Calculated properties

## ordered Mg$_{0.5}$Zn$_{0.5}$Se (space group P$\bar{4}$m2, No. 115), point defect Mo$_{\mathrm{Zn}}$, ordered alloy
r²SCAN+rVV10 with HSE06 band edges results
remark: such peaks were too low in GaN
peak emission energy E$_{em}$ for hole capture at charge 0 (if radiative): 1.31 eV

## ordered Hf$_{0.5}$Zr$_{0.5}$O$_2$ (space group P2$_1$, No. 4), point defect Co$_{\mathrm{i}}$, ordered alloy
r²SCAN with HSE06 band edges results
remark: a lower state may be missing; such peaks were too low in GaN
free-to-bound emission peak (radiative electron capture, initial q = +2): 1.90 eV

## rhombohedral LaAlO$_3$ (space group R$\bar{3}$c, No. 167), point defect B$_{\mathrm{La}}$
r²SCAN with HSE06 band edges + a polaron self-interaction correction results
remark: a lower state may be missing; such peaks were too low in GaN
free-to-bound emission peak (radiative electron capture, initial q = +1): 3.54 eV

## ceria (CeO<sub>2</sub>) (space group Fm-3m, No. 225), Au-on-Ce substitution
r²SCAN with HSE06 band edges results
remark: such peaks were too low in GaN
free-to-bound emission peak (radiative electron capture, initial q = +1): 1.09 eV